WC run on SnMnCu₂ (space group Cmcm), (001) slab, 6.5 Å thin film (remark: doubtful: it includes the strain energy of another functional's geometry) finished: surface energy = 1.4 J/m²